Computed values

crystal	symmetry	case	method	remark	result
TaNbCo$_4$	F-43m	neutral antisite Nb on the Co sublattice, 24-atom cell	DFT (PBEsol)	-	density of states within about 0.4 eV of the Fermi level 1.336 states/eV per atom
tetragonal HfO$_2$ (100)	-	21.6 Å film	PW91	doubtful: it includes the strain energy of another functional's geometry	surface energy 1.44 J/m²
α-CsCl	-	neutral interstitial O, 32-atom cell, Cs-rich	PW91	doubtful: it includes the strain energy of another functional's geometry	defect formation energy 1.26 eV
CdAl$_2$SnSb$_4$ (010)	Cm	11.2 Å film	DFT (PBEsol)	-	mean distance to the nearest neighbour 2.692 Å; distance between the film's outermost nuclei 9.898 Å; shortest distance between two atoms 2.631 Å
MgCdF$_4$	P4/mmm	-	r2SCAN meta-GGA	-	hole mass (harmonic mean over directions) 2.042 m_e
Ga$_2$Al$_2$As$_3$P	Fmm2	-	GFN1-xTB (tight binding)	-	bulk modulus 64 GPa
CoNiCu (110)	I4mm	5.3 Å film	r2SCAN meta-GGA	-	work function 4.65 eV
NaAsF6	-	(001) film, about 8 Å thick (on the ordered crystal's own axes), with H for the outermost F	DFT (PBEsol)	-	electron affinity 2.57 eV
Pd$_4$Se (001)	P-42$_1$c	8.5 Å film	DFT (PBEsol)	-	mean distance to the nearest neighbour 2.445 Å; distance between the film's outermost nuclei 6.965 Å; shortest distance between two atoms 2.419 Å
Hg$_2$Zn$_3$S$_4$Se (010)	Imm2	4.0 Å film	r2SCAN+D4	-	electron affinity 3.62 eV
L12 LiAu$_3$ (111)	-	6.9 Å film	DFT (PBEsol)	-	theoretical band gap 0.00 eV
Ge$_2$SbGaTe$_5$	P3m1	-	r2SCAN meta-GGA	doubtful: it includes the strain energy of another functional's geometry	energy of formation -0.09 eV per atom
lautite (CuAsS)	Pnma	neutral As vacancy, 24-atom cell, from the pure elements	PET-MAD-S 1.6 (machine-learned potential)	-	defect formation energy 1.53 eV
BaCu$_3$Ga$_4$	P4/mmm	Co on the Cu site (8-fold site), 16.7% Co	vdW-DF-cx	-	density of states within about 0.4 eV of the Fermi level 0.515 states/eV per atom
CoNiGeSi	Pmn21	(010) surface, 16.0 Å film	AM05	-	density of states within about 0.2 eV of the Fermi level 0.674 states/eV per atom
Cd$_2$SeTe (11-20)	P3m1	8.9 Å film	r2SCAN meta-GGA	-	ionization potential 5.83 eV